## bare m-ZrO2(-111) surface, F atom (in F5W; bonded to W, and to Zr of the surface; F-W 2.08 Å, F-surface Zr 2.14 Å) of reacted WF6 (split into F5W (on O and Zr) and F (on Zr)), coverage 0.75 per nm²
PBEsol ΔSCF on r2SCAN+rVV10 geometries results
remark: its lab check passed, but had no case like this; other products may be lower
EB(F 1s) (adsorbate-free surface E_vac = 0, calibrated to one experimental line): 690.01 eV

## H2O2 adsorbed on silicon (100)-(2×1) terminated with one F per dimer atom, coverage 0.85 per nm², intact
ωB97M-V//r2SCAN+rVV10 results
remark: not checked against measurements; at best metastable, as a reacted form is lower in r2SCAN+rVV10
electronic adsorption energy ΔE_ads, exothermic negative: -0.51 eV

## the gas-phase dissociation HfCp(OH)2⁺ → HfCp(OH)⁺ + OH
ωB97M-V//ωB97X-D3(BJ) results
remark: not checked against measurements
dissociation energy (T = 0 K): 5.73 eV

## subsurface N interstitial in Rh(111), 1.8 N atoms/nm², most stable site up to 2.15 Å deep
rev-vdW-DF2 results
vibrational wavenumber of N in the frozen host (lowest of its three modes): 580 cm⁻¹
ν_mid(N) (middle of 3 modes, fixed host): 613 cm⁻¹
highest of three vibrational eigenfrequencies with only the N atom free to move: 614 cm⁻¹

## amorphous WO3 with an OH density of 4.1 nm⁻², as a model of native W oxide, reaction [C4H9O3P]H* + MoCl5 → [C4H9O3P]MoCl4* + HCl at a full inhibitor layer of butylphosphonic acid (bound by BuPO3H2 + OH* → PC4H10O3* + H2O; 1.4 per nm²), less one molecule per cell,, 1.46 nm² cell, gas at 10 Pa
transition-state theory on optB88-vdW//r2SCAN+rVV10 results
remark: not checked against measurements; from a constrained structure, not a true saddle; one patch of a glass that a learned potential made; the true top may be higher; with estimated vibrations
Arrhenius activation energy Ea with the adsorbed state as initial state, T = 400 °C: 0.61 eV
log10 of the first-order rate constant for reaction of the adsorbed species, in s⁻¹, at 400 °C: 8.6
log10 of the reaction probability at 400 °C: -1.7

## OH-terminated α-cristobalite SiO2(101) with 4.9 single Si-OH groups per nm², band of the skeletal bend at C bonded to Mo and O (mixed with the skeletal bend at Mo bonded to five C and O; the highest in wavenumber of 4 such; 2 modes per cell) at the reacting site after the step Mo(CO)6 → Mo(CO)5* + CO, 1.6 nm² cell
rev-vdW-DF2 results
remark: not checked against measurements; the product may have lower forms
IR band intensity per simulation cell (electric field along the surface normal): 11 km/mol

## (CH3)3CNH2(ad) → (CH3)3CNH(ad) + H(ad) on β-Mo2N(001) (Mo/N-terminated)
rev-vdW-DF2 results
remark: this method missed its lab check
activation energy from the adsorbed reactant: 1.03 eV
saddle-point energy with respect to the gaseous reactant: -0.57 eV

## amorphous oxide with a metal composition of In:Ga:Zn = 1:1:4, O atom (bonded to 1 In, 1 Ga and 1 Zn; 3.46 Å from the defect) at interstitial H (charge -1; as H on metal; nearest metals In at 1.8 Å, In at 2.0 Å, Zn at 3.0 Å, Zn at 3.0 Å and Zn at 3.2 Å)
r²SCAN results
remark: not checked against measurements; a learned potential made the glass; usually not the lowest form at this charge; includes a lasting rearrangement of the glass; without the cell's charged background, about 0.2 eV higher per unit of positive charge; with the core hole its sign may differ
initial-state O 1s binding energy relative to the average for oxygen in the defect-free film: 0.09 eV
ΔEB(O 1s, initial state) with respect to the same site in the defect-free cell: 0.05 eV

## a free-standing (-111) film of 6 cation layers cut from monoclinic (P21/c) ZrO2, bare, doped with 1 Ti for Zr per 44 Å² cell, dopants in the outermost cation layer
r2SCAN on r2SCAN+rVV10 geometries results
remark: the same calculation in r2SCAN+rVV10 missed its lab check
energy of Ti segregation from the film's central layers (negative if exothermic): -0.172 eV per Ti

## amorphous In2O3, In atom (bonded to 5 O; 3.69 Å from the defect) at an O vacancy holding one H (charge +1; as H on metal; the missing O was bonded to 3 In; nearest metals In at 2.3 Å, In at 2.7 Å, In at 2.8 Å, In at 2.8 Å and In at 3.6 Å)
LAK on r2SCAN geometries results
remark: such values missed their lab check, which had only other elements; a learned potential made the glass
¹¹⁵In quadrupolar coupling constant C_Q: 211 MHz

## gas-phase dissociation Sn(O)Me⁺ (rearranged) → SnO⁺ + CH3
ωB97M-V//ωB97X-D3(BJ) results
remark: not checked against measurements
dissociation energy (T = 0 K): 4.81 eV

## one lead atom on free-standing graphene with a six-atom hole (one ring) whose 6 rim atoms each carry one hydrogen atom
RPBE on r2SCAN+rVV10 geometries results
remark: the same calculation in r2SCAN+rVV10 missed its lab check
binding energy at the most stable site, relative to the free atom (positive = bound): 0.53 eV
ETS (through-sheet penetration, free atom = 0): 1.43 eV
ΔE at the most stable site, relative to an adatom on the defect-free sheet: -0.56 eV
transition-state energy for passing through the sheet, relative to an adatom on the pristine sheet: 1.41 eV

## CH3CH(CH3)OH adsorbed on Ir(111)
r2SCAN+rVV10//rev-vdW-DF2 results
remark: the same calculation in rev-vdW-DF2 missed its lab check on binding energies
Gibbs adsorption energy within the harmonic approximation at 200 °C and 10 Pa: 0.16 eV
Gibbs adsorption energy within the harmonic approximation at 300 °C and 10 Pa: 0.41 eV
Gibbs adsorption energy within the harmonic approximation at 400 °C and 10 Pa: 0.66 eV

## gaseous iPrNH2, name: isopropylamine
r2SCAN-D4//ωB97X-D3(BJ) results
adiabatic ionization potential: 8.37 eV

## monoclinic HfO2 [P2_1/c], strontium incorporated on the hafnium sublattice (Sr_Hf), net spin 0 μB at charge 0 and 1 μB at charge -1, in a metastable form at charge -1
HISS results
remark: one charge is never the lowest (negative U); the carrier changes its orbital on the way; one vibration describes it poorly; the host also self-traps holes; from an extrapolated curve; such barriers missed their lab check, and real ones can be far lower
Eb (Marcus), hole capture, q = -1: 0.17 eV

## underdense amorphous InGaZnO4 of density 5.24 g/cm³, In atom (bonded to 6 O at 2.10 to 2.31 Å), defect-free, quenched sample 3
r2SCAN with semicore states results
remark: such values missed their lab check, which had only other elements; a learned potential made the glass
¹¹⁵In quadrupolar coupling constant C_Q: -155 MHz

## niobium nitride (Nb2N) [P-31m], neutral missing nitrogen atom (v_N), the lowest of the inequivalent N sites, removed N referred to the pure element
r2SCAN+rVV10 on rescaled r2SCAN geometries results
remark: not checked against measurements
E_f: 3.85 eV

## gas-phase EI fragmentation pathway PtOCl2 + e⁻ → PtCl2 + O⁺ + 2e⁻
r2SCAN-D4//ωB97X-D3(BJ) results
remark: not checked against measurements; a ground state's spin is unsure
thermochemical threshold Eth(0 K): 16.62 eV

## gas-phase reaction P(NHtBu)3 → P(NH2)(NHtBu)2 + Me2C=CH2
CCSD(T)//PBE0-D3(BJ) results
remark: not checked against measurements
enthalpy of reaction at 298 K: 64.6 kJ/mol

## In-substituted wurtzite AlN (33.3% cation-site substitution), (0001) film at -2% biaxial strain, one quasi-random Al32In16N48 cell
r²SCAN results
remark: not checked against measurements
unit-cell edge length a: 3.182 Å
c-axis length: 5.298 Å

## Si-Si bond cleavage in SiH(OSiH3)(SiH3)-SiH3 (a cluster model of the native oxide on silicon) by OH⁻ in aqueous solution, 3 further explicit waters, etchant at 1 mol/L, associative path
PBE0-D3(BJ)/SMD//B3LYP-D4 results
remark: this method missed its lab check; in ωB97M-V/SMD it lies below a neighboring minimum, so is no barrier from that side
relative Gibbs energy of TS1 (Si-O bond forming and H transfer, 25 °C, separated reactants taken as zero): 37.0 kJ/mol

## the gas-phase reaction WO2F2 + H2 → WO2HF + HF
transition-state theory on CCSD(T)//PBE0-D3(BJ) results
remark: not checked against measurements
log10 of the reaction frequency per molecule (s⁻¹) in 100 Pa of co-reactant at 200 °C: -11.7
log10 of the reaction frequency per molecule (s⁻¹) in 100 Pa of co-reactant at 300 °C: -9.0
log10 of the reaction frequency per molecule (s⁻¹) in 100 Pa of co-reactant at 400 °C: -7.1

## adsorbed Al(C2H5)3 on Al3Sc(111) (mixed Al/Sc termination, 10.3 Sc/nm² preadsorbed), 1.16 nm² cell
RPBE//rev-vdW-DF2 results
remark: the same calculation in rev-vdW-DF2 missed its lab check on clean surfaces; the surface itself rearranges
adsorbate binding energy (negative = attractive): -1.77 eV
change in adsorption energy relative to the clean surface (positive = weaker binding): -1.72 eV

## CH3CH2OH* + F* → CH3CH2O* + HF* on Mo(110) (10.7 F/nm² precoverage), 1.12 nm² cell
harmonic transition-state theory on optB88-vdW//rev-vdW-DF2 results
remark: the same calculation in rev-vdW-DF2 missed its lab check on clean surfaces' barriers; the layer rearranges into a higher form than its reference, and a lower one may exist; the layer has a lower arrangement that the search missed
log10 of the forward rate constant in s⁻¹ at 200 °C, per site at unit coverages: 4.9
log10 of the forward rate constant in s⁻¹ at 300 °C, per site at unit coverages: 6.5
log10 of the forward rate constant in s⁻¹ at 400 °C, per site at unit coverages: 7.6